DFT results

Compound & Space group & Case & Method & Remark & Result \\
\hline
VCrMnSi & F-43m & neutral Cr vacancy, 32-atom cell, from the pure elements & OFR2 & doubtful: it includes the strain energy of another functional's geometry & ΔEf 0.73 eV \\
La2MnZnN & P4/mmm & neutral N vacancy, 30-atom cell, from the pure elements & r2SCAN & - & ΔEf 3.63 eV \\
GdAgSi & P-62m & Y substituting for Gd, 1 in 9 & PBEsol & - & mean density of states in a window of roughly ±0.4 eV centred on EF 0.297 states/eV per atom; spin polarization near EF -19.76 %; net spin magnetisation per cell 56.24 μB; maximum spin magnetic moment on a single atom 7.000 μB \\
Ag5Au4 (110) & I4/mmm, No. 139 & 18.3 Å slab & r2SCAN & - & E_surf 0.94 J m-2 \\
Na2O4RbSb (100) & I-42m, No. 121 & 5.9 Å slab & HSE06 & - & VBM depth below vacuum 6.83 eV \\
Cu4Mg3Zr & R-3m, No. 166 & - & PBEsol & - & single-crystal elastic constant C33 169.4 GPa; single-crystal elastic constant C44 29.04 GPa; ν_VRH 0.309; polycrystalline P-wave velocity 5.009 km/s; isotropic aggregate VS 2.631 km/s; θD from the mean sound velocity 351.2 K \\
Pt3Ru5 & Cmm2, No. 35 & neutral Pt vacancy (site 2 of 2), 32-atom simulation cell & r2SCAN & - & mean density of states in a window of roughly ±0.4 eV centred on EF 1.128 states/eV per atom \\
Ti3IrRh2 & P4/mmm & - & v2-sregTM & - & mean density of states in a window of roughly ±0.4 eV centred on EF 1.023 states/eV per atom \\